cubic strontium titanium trioxide in Pm-3m, point defect Ti_Sr^{0}, 40-atom supercell by LDA (remark: doubtful: the moment doesn't fit the electron count, so bands are partly filled on this k-mesh) => M_tot per cell 1.636 μB, highest spin magnetic moment among all atomic sites 1.300 μB
HfZrSe2Te2 in P3m1, point defect H_i^{0}, 24-atom supercell by PBE+D3(BJ) => mean density of states in a window of roughly ±0.4 eV centred on EF 0.270 states/eV per atom